First-principles data

Q: What does rev-vdW-DF2 give for a parallel MoSi2N4 bilayer halfway between AbBcBbA BcCaCcB and AbBcBbA CaAbAaC stacking (with +2% biaxial strain applied, stacking notation starts at the bottom, capitals mark anions) (remark: not checked against measurements)?
A: The E_rel vs. AbBcBbA BcCaCcB stacking is 13.42 meV per unit cell and the perpendicular distance between facing atomic planes of neighbouring layers is 3.080 Å.

Task: estimate the r2SCAN on HSE06 geometries result for a defect pair of substitutional B on the Al site and substitutional Be on the Al site (B_Al–Be_Al) in 2H-aluminum nitride (0 charge state, S = 1/2, symmetry close to C1).
Answer: total spin population on the Al atoms 0.01 electrons, total spin population on the B atoms -0.02 electrons, total spin population on the Be atoms 0.01 electrons and total spin population on the N atoms 1.00 electrons

Q: What does harmonic transition-state theory on optB88-vdW//rev-vdW-DF2 give for the elementary step SiH2OCH(CH3)2* → SiHOCH(CH3)2* + H* at the Si/Ti-terminated (0001) surface of Ti5Si3 (remark: the same calculation in rev-vdW-DF2 missed its lab check on barriers; the program warned about an electronic state; the barrier may be too low, as DFT didn't follow the whole path)?
A: The log10 of the forward rate constant in s⁻¹ at 200 °C is 5.7, the log10 of the forward rate constant in s⁻¹ at 300 °C is 7.0, the log10 of the forward rate constant in s⁻¹ at 400 °C is 7.9 and the log10 of the reverse reaction rate per site in s⁻¹ at unit coverages and 300 °C is 0.4.

Q: What does r2SCAN+rVV10 give for the reaction Cu* + HCl(g) + CO(g) → Cu vacancy holding 1 H + CuCl(CO)(g) at a top Cu atom (originally bonded to 1 O) on pristine Cu2O(111) surface (cell area 1.24 nm²) (remark: not checked against measurements; its electronic state is in doubt)?
A: The overall energy of reaction per atom etched is -0.68 eV.